Computed values

Q: What does DFT (PBEsol) give for Si-site Pd in akimotoite (magnesium metasilicate) (space group R-3) (substitution level 1/14)?
A: The substitution energy is 7.39 eV.